1T-MnSe2 in P-3m1, +2.25% biaxial strain in the (0001) plane, other dimensions held; HSE06; calculated band gap 0.00 eV
B1 barium telluride; PBEsol (remark: without LO-TO splitting); highest phonon wavenumber at q = 0 (without LO–TO splitting) 96 1/cm
L12 NiAu$_3$; r2SCAN; theoretical density 17.08 g/cc; mean distance to the closest neighbouring atom 2.816 Å; unit-cell edge length a 3.983 Å; mean bond length between the Ni site and its 12 nearest neighbours 2.816 Å
barium tungsten selenide BaWSe$_4$ in I4$_1$/amd, (001) biaxial strain, ε = +1%; PBEsol; volume 35.5 Å3/atom
chalcopyrite-type zinc germanium phosphide, (001) biaxial strain, ε = -0.5%; HSE06; calculated direct band gap 2.130 eV; vs expt.: unstrained ZnGeP2 (chalcopyrite, I-42d): smallest direct gap = 2.37 eV (298 K)
intermetallic MoNbAl$_2$ in P4/mmm; PBEsol; DOS near E$_F$ (about ±0.2 eV) 0.664 states/eV per atom; mean Fermi velocity ⟨v$_F$⟩ 5.208 10⁵ m/s; unscreened plasma energy averaged over polarisation directions 6.713 eV; ħω_p,ab 6.836 eV; intraband plasma energy for polarisation parallel to the c axis 6.461 eV; orientation-averaged ρλ product 7.645 10⁻¹⁶ Ω m²
intermetallic NiPt in R$\bar{3}$m, (10$\bar{1}$0) biaxial strain, ε = +2.25%; PBEsol; volume 13.4 Å3/atom
RuSr$_2$BO$_6$ in Fm$\bar{3}$m; SCAN+rVV10 (remark: not the ground state); largest local spin magnetic moment μ$_{spin}$ 1.802 μ_B
Nb2W2TiC5 in P3m1; OFR2; ΔH$_f$ -0.27 eV/atom
calcium hafnate in R$\bar{3}$; r2SCAN; energy difference ΔE with respect to the Imma phase 13.47 meV/atom
Y$_2$S$_2$BrI in Pmm2; HSE06+D3(BJ); calculated direct band gap 3.529 eV; Voigt–Reuss–Hill shear modulus 17.64 GPa; Hill-averaged Young's modulus 43.51 GPa; Poisson's ratio (Voigt–Reuss–Hill average) 0.233
Au2ZnGeTe4 in I-4; PET-OMAD-S (machine-learned potential) (remark: without LO-TO splitting); highest phonon wavenumber at q = 0 (without LO–TO splitting) 202 1/cm
intermetallic Nb$_4$Co$_3$Ir$_5$ in P2/m; HSE06; net magnetization 0.37 μB per atom
In$_6$P$_2$As$_3$Sb in P3m1; PBEsol; bulk modulus B$_0$ 56 GPa
strontium orthoplumbate in Cmce; LAK; electron band mass 0.54 mₑ
titanium gallium nitride Ti$_2$GaN in R3m; PET-OMAD-S (machine-learned potential); volume 12.7 Å3/atom
intermetallic HfNbV$_4$ in F$\bar{4}$3m; PBEsol (remark: without LO-TO splitting); highest phonon wavenumber at q = 0 (without LO–TO splitting) 318 1/cm
KSeO2F in P21/m, +1.6% uniaxial strain along [100], other dimensions held; PBEsol; elastic strain energy 0.617 meV/atom; uniaxial stress (tension positive) 0.651 GPa
intermetallic MgZrPdCu in F$\bar{4}$3m; OFR2; DOS near E$_F$ (about ±0.2 eV) 0.762 states/eV per atom; mean Fermi velocity ⟨v$_F$⟩ 4.082 10⁵ m/s
intermetallic BaY$_2$Ag$_3$ in P4/mmm; PBEsol; lowest zone-center optical phonon frequency (negative if imaginary) 48.56 1/cm; basal-plane resistivity due to electron-phonon scattering at room temperature 22.55 micro-ohm cm; c-axis resistivity due to electron-phonon scattering at room temperature 54.77 micro-ohm cm; e-ph coupling constant 0.401; electronic mean free path ℓ at room temperature 5.271 nm
rock-salt MgS in Fm-3m; PBEsol; highest zone-center phonon frequency of the computed cell 244.4 1/cm
TiPdNiSn in F-43m; MACE-MPA-0 (machine-learned potential); lowest zone-center optical phonon frequency (negative if imaginary) 92.47 1/cm
MgCN2 in Pnma, at 1.5 GPa; DD-RSH-CAM; calculated band gap 7.20 eV
Zn$_2$CdTeSe$_2$ in Cm; PBEsol (remark: doubtful); total (electronic + ionic) dielectric constant 11.3